compound  space group  case  method  mean density of states in a window of roughly ±0.4 eV centred on EF [states/eV per atom]
ZrTiTa2Si8  C2  V substituting for Ta, 1 in 6  HSE06  0.336
Ba3Zr2TaO9  P-3m1  Hf substituting for Zr, 1 in 4  vdW-DF3-opt2  0.187
TiNb2Al2  P4/mbm  Hf substituting for Ti, 1 in 6  LDA  0.771
HfNb3WC5  R3m  neutral Hf-on-Nb antisite (site 1 of 3), 40-atom cell  rev-vdW-DF2  0.319
NbWRu2O8  Pmmm  neutral Ru vacancy (site 1 of 2), 36-atom cell  HLE17  0.555
Al5Co2Hf  I4/mmm  Au on the Co site, 1 in 8  HSE06  0.257
NiNbSi  P4/nmm  In on the Si site, 1 in 8  r²SCAN  0.691
Al3FeTi3Si2  P31m  neutral Si-site vacancy, 27-atom cell  r²SCAN  0.716